According to ωB97M-V/SMD//B3LYP-D4, the first transition state in the aqueous cleavage of the Ge-Si bond of Ge(SiH3)(OH)2-SiH3 (a cluster model of SiGe) by HF with acetic acid (3 further explicit waters, etchant at 1 mol/L, its parts already together, associative path; at this point: Ge-F forms and 2 H transfers) has a Ge-Si Wiberg bond order (bond to the leaving group) of 0.95, an intrinsic atomic orbital charge on the central Ge of 0.84 e, an intrinsic atomic orbital charge on the leaving Si of 0.44 e and a Ge-F Wiberg bond order (forming bond) of 0.10.
According to ωB97M-V/SMD//B3LYP-D4, the second intermediate in the aqueous oxidation of the Ge-Si bond of Ge(SiH3)(OH)2-SiH3 (a cluster model of SiGe) by H2O2 with HF (3 further explicit waters, etchant at 1 mol/L, its parts already together, multistep oxidation; at this point: with the bond whole) has a Ge-Si Wiberg bond order (bond to the leaving group) of 0.88, an intrinsic atomic orbital charge on the central Ge of 0.77 e and an intrinsic atomic orbital charge on the leaving Si of 0.66 e.
According to ωB97M-V/SMD//B3LYP-D4, the transition state in the aqueous cleavage of the Ge-Si bond of Ge(SiH3)(OH)2-SiH3 (a cluster model of SiGe) by water (helped by HF) (3 further explicit waters, etchant at 1 mol/L, direct path with no adduct; at this point: Ge-O forms, Ge-Si breaks and H transfer) has a Ge-Si Wiberg bond order (bond to the leaving group) of 0.10, an intrinsic atomic orbital charge on the central Ge of 1.29 e, an intrinsic atomic orbital charge on the leaving Si of -0.28 e and a Ge-O Wiberg bond order (forming bond) of 0.67.
At the ωB97M-V/SMD//B3LYP-D4 level, the first transition state in the aqueous cleavage of the Ge-Si bond of GeH3-SiH3 (a cluster model of SiGe) by water (3 further explicit waters, in pure water, direct path with no adduct; at this point: Ge-O forms and Ge-Si breaks) shows a Ge-Si Wiberg bond order (bond to the leaving group) of 0.10, an intrinsic atomic orbital charge on the central Ge of 0.78 e, an intrinsic atomic orbital charge on the leaving Si of -0.28 e and a Ge-O Wiberg bond order (forming bond) of 0.52.
At the ωB97M-V/SMD//B3LYP-D4 level, the first Ge-Si hydrolysis transition state (SiGe cluster model Ge(OH)3-SiH3, aqueous) (3 further explicit waters, in pure water, associative path; at this point: Ge-O forms and 2 H transfers) shows a Ge-Si Wiberg bond order (bond to the leaving group) of 0.90, an intrinsic atomic orbital charge on the central Ge of 1.31 e, an intrinsic atomic orbital charge on the leaving Si of 0.38 e and a Ge-O Wiberg bond order (forming bond) of 0.47.
At the ωB97M-V/SMD//B3LYP-D4 level, the first activated complex formed when an aqueous OH⁻ ion breaks the germanium–silicon bond of the SiGe model compound GeH(SiH3)(OH)-SiH3 (3 further explicit waters, etchant at 1 mol/L, associative path; at this point: Ge-O forms and H transfer) shows a Ge-Si Wiberg bond order (bond to the leaving group) of 0.97, an intrinsic atomic orbital charge on the central Ge of 0.48 e, an intrinsic atomic orbital charge on the leaving Si of 0.41 e and a Ge-O Wiberg bond order (forming bond) of 0.18.
At the ωB97M-V/SMD//B3LYP-D4 level, the second intermediate in the aqueous oxidation of the Ge-Si bond of Ge(OH)2F-SiH3 (a cluster model of SiGe) by HO2⁻ (3 further explicit waters, etchant at 1 mol/L, multistep oxidation; at this point: with the bond whole) shows a Ge-Si Wiberg bond order (bond to the leaving group) of 0.79, an intrinsic atomic orbital charge on the central Ge of 1.26 e and an intrinsic atomic orbital charge on the leaving Si of 0.61 e.
According to ωB97M-V/SMD//B3LYP-D4, the second transition state in the aqueous cleavage of the Ge-Si bond of GeH(SiH3)(OH)-SiH3 (a cluster model of SiGe) by OH⁻ (3 further explicit waters, etchant at 1 mol/L, associative path; at this point: Ge-Si breaks) has a Ge-Si Wiberg bond order (bond to the leaving group) of 0.12, an intrinsic atomic orbital charge on the central Ge of 0.96 e and an intrinsic atomic orbital charge on the leaving Si of -0.29 e.
At the ωB97M-V/SMD//B3LYP-D4 level, the second TS in the Ge-Si bond-breaking reaction of the SiGe model cluster GeHF2-SiH3 with HF2⁻(aq) (3 further explicit waters, etchant at 1 mol/L, associative path; at this point: Ge-F forms and 2 H transfers) shows a Ge-Si Wiberg bond order (bond to the leaving group) of 0.92, an intrinsic atomic orbital charge on the central Ge of 1.14 e, an intrinsic atomic orbital charge on the leaving Si of 0.41 e and a Ge-F Wiberg bond order (forming bond) of 0.19.
According to ωB97M-V/SMD//B3LYP-D4, the first transition state in the aqueous oxidation of the Ge-Si bond of Ge(OSiH3)2(SiH3)-SiH3 (a cluster model of SiGe under its native oxide) by peracetic acid (3 further explicit waters, etchant at 1 mol/L, multistep oxidation; at this point: Ge-O forms and 3 H transfers) has a Ge-Si Wiberg bond order (bond to the leaving group) of 0.93, an intrinsic atomic orbital charge on the central Ge of 0.82 e, an intrinsic atomic orbital charge on the leaving Si of 0.44 e and a Ge-O Wiberg bond order (forming bond) of 0.22.
According to ωB97M-V/SMD//B3LYP-D4, the first transition state in the aqueous oxidation of the Ge-Si bond of GeH2-Si on an edge of a ten-atom cage cut from silicon and capped with H, as on a (100) face, with Si elsewhere (a cluster model of SiGe) by HO2⁻ (3 further explicit waters, etchant at 1 mol/L, multistep oxidation; at this point: Si-O forms) has a Ge-Si Wiberg bond order (bond to the leaving group) of 0.97, an intrinsic atomic orbital charge on the central Ge of 0.09 e and an intrinsic atomic orbital charge on the leaving Si of 0.19 e.
At the ωB97M-V/SMD//B3LYP-D4 level, the first intermediate in the aqueous cleavage of the Ge-Si bond of Ge(OSiH3)3-SiH3 (a cluster model of SiGe under its native oxide) by HF2⁻ (3 further explicit waters, etchant at 1 mol/L, associative path; at this point: adduct) shows a Ge-Si Wiberg bond order (bond to the leaving group) of 0.91, an intrinsic atomic orbital charge on the central Ge of 1.32 e, an intrinsic atomic orbital charge on the leaving Si of 0.43 e and a Ge-F Wiberg bond order (new bond) of 0.35.